DFT results

| crystal | symmetry | method | ν_VRH | polycrystalline longitudinal sound velocity [km s⁻¹] | transverse wave speed c_T in a polycrystalline solid [km s⁻¹] | elastic-constant Debye temperature T_D [K] | experimental value |
|---|---|---|---|---|---|---|---|
| S | Pm-3m, No. 221 | vdW-DF-cx | 0.410 | 6.110 | 2.384 | 312.5 | S (amorphous, glassy): Poisson's ratio = 0.379 (273 K); S (α, orthorhombic, Fddd): Debye temperature = 527 K (298 K) |